First-principles data

- bare α-Al2O3(0001), reaction Al(Me2amd)* + H(Me2amd)(g) → Al(Me2amd)2* + H* (on O) (Me2amd = N,N'-dimethylacetamidinate) at a top Al atom (originally bonded to 3 O), 1.37 nm² cell: HSE06-D3(BJ)//r2SCAN+rVV10 (remark: not checked against measurements; a state may be metastable) reaction energy for uptake of the ligand -2.96 eV
- fluorinated monoclinic HfO2(-111), with 18.3 F per nm², reaction Hf(CH3CN)* + CH3CN(g) → Hf(CH3CN)2* at a top Hf atom (originally bonded to already come out onto the surface, 6.3 Å from its site, and has 6 F), in a rebuilt form of the surface, 1.31 nm² cell: HSE06-D3(BJ)//r2SCAN+rVV10 (remark: not checked against measurements; the surface has many rebuilt forms, and lower ones may exist; the surface is metastable, as it has a lower form) reaction energy for uptake of the ligand -1.65 eV
- (100) HfF₄ surface, reaction Hf(NMe2)2* + F* + Ga(NMe2)3(g) → Hf(NMe2)3* + GaF(NMe2)2(g) at a top Hf atom (originally bonded to 6 F), 1.52 nm² cell: r2SCAN+rVV10 (remark: not checked against measurements; a state may be metastable) reaction energy for uptake of the ligand 1.38 eV
- fivefold-coordinated site on the α-AlF₃ (011̄2) surface, reaction AlH2* + F* + SiH4(g) → AlH3* + SiH3F(g) at a top Al atom (originally bonded to 5 F), 1.92 nm² cell: ωB97M-V//r2SCAN+rVV10 (remark: not checked against measurements) reaction energy for uptake of the ligand 1.20 eV